DFT results

r2SCAN meta-GGA predicts that the (100) facet of Au₄Cu₃ (space group I4/mmm, No. 139) (d_slab = 7.3 Å) has a density of states within about 0.2 eV of the Fermi level of 0.294 states/eV per atom.
HSE06 hybrid DFT gives the (11-20) surface of Co6PdNi (space group P3m1) (6.3 Å film) (remark: doubtful: the cells may be in different spin or electronic states, so their differences needn't come from the stated change) a density of states within about 0.2 eV of the Fermi level of 0.188 states/eV per atom, a spin polarisation near the Fermi level of 5.86 % and a largest spin moment on one atom of 2.218 μB.
r2SCAN meta-GGA gives the (010) facet of PtSn₂ (space group P2₁/c, No. 14) (d_slab = 6.6 Å) a density of states within about 0.2 eV of the Fermi level of 0.494 states/eV per atom.
optB88-vdW gives Pt₂NiCu₅ (space group R3m, No. 160) a density of states within about 0.2 eV of the Fermi level of 0.668 states/eV per atom, a spin polarisation near the Fermi level of -39.44 % and a largest spin moment on one atom of 0.475 μB.
DFT (PBEsol) gives the (010) facet of Fe₃B (triiron boride) (space group Pnma, No. 62) (d_slab = 13.0 Å) a density of states within about 0.2 eV of the Fermi level of 0.875 states/eV per atom, a spin polarisation near the Fermi level of -10.29 % and a largest spin moment on one atom of 2.471 μB.
DFT-LDA gives MgZr4Zn (space group P4/mmm) a density of states within about 0.2 eV of the Fermi level of 1.020 states/eV per atom.
DFT (PBEsol) gives a (100) film of TiIrAu (about 13 Å thick (on the ordered crystal's own axes), with Cu for the outermost Au) a density of states within about 0.2 eV of the Fermi level of 0.827 states/eV per atom.
HISS predicts that the (010) facet of Co₃PdNi₆ (space group P2₁/m, No. 11) (d_slab = 5.2 Å) has a density of states within about 0.2 eV of the Fermi level of 0.164 states/eV per atom, a spin polarisation near the Fermi level of 25.23 % and a largest spin moment on one atom of 2.516 μB.
r2SCAN meta-GGA gives the (001) surface of La2Rh2Zn (space group C2/c) (7.7 Å film) a density of states within about 0.2 eV of the Fermi level of 0.516 states/eV per atom.
vdW-DF3-opt2 predicts that the (110) surface of Ba3SrCa2 (space group P4/mmm) (13.2 Å film) has a density of states within about 0.2 eV of the Fermi level of 1.650 states/eV per atom.
HSE06 hybrid DFT gives the (100) facet of Ni₃Si (trinickel silicide) (space group I4/mmm, No. 139) (d_slab = 3.5 Å) a density of states within about 0.2 eV of the Fermi level of 0.447 states/eV per atom.
HSE06 hybrid DFT gives the (100) facet of TlInSe (space group C2/m, No. 12) (d_slab = 21.6 Å) a density of states within about 0.2 eV of the Fermi level of 0.076 states/eV per atom.
HSE06 hybrid DFT gives the (100) facet of BaCu₂Si (space group Pmmn, No. 59) (d_slab = 12.5 Å) (remark: doubtful) a density of states within about 0.2 eV of the Fermi level of 0.194 states/eV per atom.
DFT (PBEsol) predicts that the (010) surface of Zr3S (space group Cmcm) (15.0 Å film) has a density of states within about 0.2 eV of the Fermi level of 1.020 states/eV per atom.
rMS-RPBEl predicts that a (110)-oriented film of SrCa₄Mg (slab thickness of about 8 Å, surface indexed in the ordered cell) has a density of states within about 0.2 eV of the Fermi level of 1.028 states/eV per atom.
rVV10 gives the (100) facet of BaIrCu (space group C2/m, No. 12) (d_slab = 5.3 Å) a density of states within about 0.2 eV of the Fermi level of 0.460 states/eV per atom.
r2SCAN meta-GGA predicts that InAl₈ (space group I4/mmm, No. 139) has a density of states within about 0.2 eV of the Fermi level of 0.401 states/eV per atom.
r2SCAN meta-GGA predicts that the (101̄0) facet of MgSc₂N (space group P6₃/mmc, No. 194) (d_slab = 11.1 Å) has a density of states within about 0.2 eV of the Fermi level of 0.825 states/eV per atom.
DFT (PBEsol) predicts that Ag₄TeO₅ (space group I4/m, No. 87) has a density of states within about 0.2 eV of the Fermi level of 0.256 states/eV per atom.
r2SCAN meta-GGA predicts that the (100) facet of YIr₂GaSi (space group P4/nmm, No. 129) (d_slab = 4.1 Å) (remark: doubtful) has a density of states within about 0.2 eV of the Fermi level of 0.335 states/eV per atom.
DFT-LDA gives Ti₂PtNiAl₂ (space group P6̄m2, No. 187) a density of states within about 0.2 eV of the Fermi level of 0.799 states/eV per atom.
HSE06 hybrid DFT predicts that Ti₂ZnAl (space group P4/mmm, No. 123) has a density of states within about 0.2 eV of the Fermi level of 0.651 states/eV per atom and a mean Fermi velocity of 3.965 10⁵ m/s.
WC predicts that the (10-10) surface of YAgSn (space group P63mc) (16.2 Å film) has a density of states within about 0.2 eV of the Fermi level of 0.389 states/eV per atom.
WC gives the (100) facet of La₃Cu (space group Pnma, No. 62) (d_slab = 3.5 Å) a density of states within about 0.2 eV of the Fermi level of 1.985 states/eV per atom.